Crystal; Symmetry; Functional; Mean atomic volume [Å^3/atom]
Ba7Ta2Nb4O21; R-3m; r2SCAN meta-GGA; 14.2